Simulation summary

crystal; space group; case; method; remark; result
(0 0 1)-oriented GaRh5Y6 surface; Immm; 14.5 Å thick film; vdW-DF-C09; doubtful; electronic DOS in a window of about ±0.2 eV centered on the Fermi energy 0.691 states/eV per atom
VTi2C3; I4/mmm; -; r²SCAN; -; ΔEf -0.88 eV per atom